Calculated properties

At the GGA-PBE level, Ge2N2O (space group Cmc2_1) shows a calculated direct gap E_g,dir of 2.709 eV. At the r²SCAN level, the (001) surface of CoFe (space group Imma) (11.9 Å film) shows a magnetic moment of 2.33 Bohr magnetons per atom. At the GGA-PBE level, a (100)-oriented surface of titanium monosilicide (TiSi) (space group Cmmm) (7.3 Å film) shows a work function φ of 3.89 eV. At the GGA-PBEsol level, the Na3I2Br(11-20) surface (space group P-6m2) (6.5 Å film) shows a surface energy per unit area of 0.21 J m-2. At the PBE+D3(BJ) level, a freestanding sheet of SnZrS2Se2 (space group Pm) (1 layer) shows a cleaving energy of 0.37 J m-2. At the DFT-LDA level, a freestanding sheet of ordered Cd0.5Zn0.5Cl2 (space group C2/m) (2 layers) shows an electron affinity χ of 4.37 eV. At the r²SCAN level, the elemental silicon-II(001) surface (16.5 Å film) shows a density of states within about 0.2 eV of the Fermi energy of 0.340 states/eV per atom. According to GGA-PBEsol, the InAu(110) surface (space group P4/mmm) (13.0 Å film) has an average nearest-neighbor distance of 2.922 angstrom, a slab thickness d between the centres of the outermost atoms of 10.49 angstrom and a separation of the closest pair of atoms of 2.922 angstrom. At the GGA-PBE level, Ge_Al (site 2 of 3) in Al3In3PAs5 (space group P3m1) (1 in 9) shows a unit cell dimension a of 4.191 angstrom, a lattice parameter c of 20.63 angstrom, an average bond length at the dopant site (4 nearest neighbors) of 2.580 angstrom and a lattice volume change on a per-atom basis of 1.004 %. According to GGA-PBEsol, the Mn2SrAs2(11-20) surface (space group P-3m1) (7.9 Å film) (remark: not the ground state) has a density of states within about 0.2 eV of the Fermi energy of 0.655 states/eV per atom, a spin polarization ratio near the Fermi energy of -5.17 % and a maximum atom-resolved spin moment of 2.874 μ_B. At the GGA-PBE level, RuNiAl2 (space group P4/mmm) shows a wavenumber of the lowest-lying optical phonon at the Brillouin zone centre (negative if imaginary) of 167.9 cm⁻¹. According to optB88-vdW, N_Se in MoSeTe (space group P-6m2) (1 in 8) (remark: doubtful: the moment doesn't fit the electron count, so bands are partly filled on this k-mesh) has a total magnetic moment per cell of 0.708 μ_B and a maximum atom-resolved spin moment of 0.146 μ_B.